* Zn2HgCdSe3Te (space group P1): HSE E_form -0.65 eV per atom
* Pt2SnMoSe8 (space group P2/m): DFT-LDA (remark: doubtful: it includes the strain energy of another functional's geometry) E_form -0.31 eV per atom
* NbAl2Mn3 (space group P4/mmm): HSE E_form -0.08 eV per atom
* CsRbLi2Hg2Se4 (space group Cmm2): HSE (remark: doubtful: it includes the strain energy of another functional's geometry) E_form -0.98 eV per atom
* LaYGa2 (space group Amm2): LAK E_form -0.71 eV per atom
* Cu2NaK3As2 (space group Pm): HSE E_form -0.42 eV per atom
* Sn3SSe5 (space group P3m1): optPBE-vdW E_form -0.36 eV per atom
* Ga2InB2As5 (space group R3m): GGA-PBEsol E_form 0.08 eV per atom
* Nb5TaS6 (space group P-31m): GGA-PBEsol E_form -1.09 eV per atom
* GeSiS4 (space group I-4): HSE E_form -0.54 eV per atom
* CdHg2Zn2Se5 (space group R3m): DFT-LDA (remark: doubtful: it includes the strain energy of another functional's geometry) E_form -0.38 eV per atom
* AgAlTe2 (space group Pmn21): r²SCAN E_form -0.36 eV per atom
* PbCdAg2Te4 (space group I-42m): SG4 E_form -0.06 eV per atom
* MoCuNi2 (space group I4/mmm): r²SCAN E_form 0.11 eV per atom
* HgLiRbTe2 (space group Cmme): PBEsol+D3(BJ) (remark: doubtful: it includes the strain energy of another functional's geometry) E_form -0.63 eV per atom
* NiPt2Fe (space group P4/mmm): SevenNet-l3i5 (machine-learned potential) E_form -0.22 eV per atom
* Ir3Pd3GeSi2 (space group P-6): LAK E_form -0.44 eV per atom
* ZrN (space group P6_3/mmc): GGA-PBEsol E_form -1.92 eV per atom; vs experiment: ZrN (cubic, Fm-3m): formation enthalpy -1.908 eV/atom (298 K)
* ZnPd5As (space group P4/mmm): PET-OMat-S (machine-learned potential) E_form -0.42 eV per atom
* CdZnCaBa (space group F-43m): PET-OMat-S (machine-learned potential) E_form -0.24 eV per atom
* Ru2Co (space group C2/c): PET-OMat-S (machine-learned potential) E_form 0.08 eV per atom
* Al2In4PSb5 (space group P3m1): HSE E_form -0.20 eV per atom
* AlLaSi (space group P-6m2): r²SCAN E_form -0.74 eV per atom
* YHfZr (space group P3m1): r²SCAN E_form 0.17 eV per atom
* AlInY2S6 (space group R3): TM E_form -1.50 eV per atom
* SnNbTiC (space group P6_3mc): DFT-LDA E_form -0.67 eV per atom
* Al2KLiS4 (space group I-4): PET-MAD-S 1.6 (machine-learned potential) E_form -1.44 eV per atom
* Cd3HgSb4As3P (space group R3m): r²SCAN E_form 0.12 eV per atom
* Zn2CdSSe2 (space group Cm): GGA-PBEsol E_form -0.67 eV per atom
* W3V2C2N3 (space group P-6m2): MACE-MPA-0 (machine-learned potential) E_form -0.33 eV per atom
* InPdNiSc (space group F-43m): RPA@r²SCAN E_form -0.67 eV per atom
* In3Zn2AlPt3Ba3 (space group Cm): GGA-PBEsol E_form -0.57 eV per atom